Calculated properties

Fr2SnCl6 [Fm-3m] by r2SCAN+rVV10 -> calculated band gap 3.13 eV
trigonal Na$_{2}$BeSnAs$_{2}$ [P3m1] by HSE06 -> calculated band gap 1.04 eV
SrHgBr4 [I41/a] by HSE06 -> calculated band gap 3.33 eV
orthorhombic Bi$_{2}$CuTiS$_{5}$ [Cmc2$_{1}$] by r2SCAN+rVV10 -> calculated band gap 0.00 eV
tetragonal Sr$_{2}$ZnO$_{2}$IBr [I4mm] by r2SCAN+rVV10 -> calculated band gap 2.12 eV
YCuHfS4 [Imma] by HSE06 -> calculated band gap 0.99 eV
tetragonal LaAu$_{5}$Zn [I$\bar{4}$m2] by HSE06 -> calculated band gap 0.00 eV
trigonal SrMgZnF$_{6}$ [P$\bar{3}$1c] by HSE06 -> calculated band gap 7.86 eV
monoclinic Rb$_{3}$LaPu$_{2}$Se$_{6}$ [C2/m] by HSE06 -> calculated band gap 2.05 eV
hexagonal SrGa$_{2}$As$_{2}$ [P6$_{3}$/mmc] by r²SCAN -> calculated band gap 0.15 eV
Cs3In2Cl7 [I4/mmm] by r2SCAN+rVV10 -> calculated band gap 0.00 eV
Li2AgBrCl2 [Cmc21] by HSE06 -> calculated band gap 4.41 eV
monoclinic ordered K$_{0.4}$Li$_{0.6}$I [C2/m] by HSE06 -> calculated band gap 5.01 eV
monoclinic Ag$_{2}$Au$_{3}$ [C2/m] by r²SCAN -> calculated band gap 0.00 eV
tetragonal GeSi$_{2}$As$_{4}$ [I$\bar{4}$2m] by HSE06 -> calculated band gap 0.56 eV
Rb8ZrMo6O24 [C2/m] by HSE06 -> calculated band gap 5.47 eV
hexagonal AcPdP [P$\bar{6}$m2] by HSE06 -> calculated band gap 0.00 eV
Na2PuBr2Cl4 [C2/m] by HSE06 -> calculated band gap 1.97 eV
monoclinic CdSn$_{2}$O$_{2}$IBr [Cm] by HSE06 -> calculated band gap 2.40 eV
monoclinic SrPt$_{2}$InGe [P2$_{1}$/m] by r²SCAN -> calculated band gap 0.00 eV
monoclinic CsNaAgF$_{6}$ [C2] by r²SCAN -> calculated band gap 0.73 eV
monoclinic Mg$_{2}$Rh$_{3}$O$_{8}$ [C2/m] by HSE06 -> calculated band gap 0.68 eV
RuBr4 [P2/m] by HSE06 -> calculated band gap 1.52 eV
monoclinic HfZr$_{2}$Ni$_{2}$Rh$_{2}$As$_{4}$ [Pm] by HSE06 -> calculated band gap 0.00 eV